Within r²SCAN+rVV10, a C atom (in CH3F4W; bonded to 3 H and W) of the adsorbed product of the step O-WF5* + AlMe3 → O-WMeF4* + AlMe2F (earlier: WF6 binds at O-H and loses F as HF) on α-cristobalite SiO2(101) surface with 4.9 single silanol groups per nm² (adsorbate coverage of 0.61 per nm²) (remark: the product may have lower forms) is found to have a shortest bond length C-H of 1.09 Å, a longest bond length C-H of 1.10 Å, a bond length C-W of 2.11 Å and a height above the adsorbate-free surface's top heavy atom of 2.5 Å. The sulfur-nitrogen pair (S_Si–N_i) in diamond cubic elemental silicon (charge 0, spin 1/2, about Cs symmetry, nucleus: Si with 4 Si at 2.35 to 2.36 Å, 3.87 Å from the atom with the most spin) was studied in PBEsol on HSE06 geometries (remark: the cell is far too small for this state), where its net spin on the atom (in its Voronoi cell) equals 0.009 electrons. Within r²SCAN+rVV10 on rev-vdW-DF2 geometries, an ordered monolayer of the amine C6H7N (R-NH2 → RNH2*, R = phenyl) on bare Ti(0001) (4.49 molecules per nm², 2 per cell) (remark: this kind of calculation missed its lab check; r2SCAN+rVV10's magnetism here may be an artefact; such changes were mostly too negative; not every molecule is bonded to the surface; a ring has leant over, and binds through its carbons; without spin, though the layer may be magnetic) is found to have a change in work function on coating of -2.03 eV. Within DFT-r2SCAN, the calcium-copper pair (Ca_Hf–Cu_i) in monoclinic hafnium(IV) oxide [P21/c] (charge -1, atom: Cu with 4 O at 1.88 to 2.37 Å, 3 Hf at 2.63 to 2.84 Å and 1 Ca at 2.68 Å, part of the defect) is found to have a Bader charge of Cu (ground state) of 0.63 e.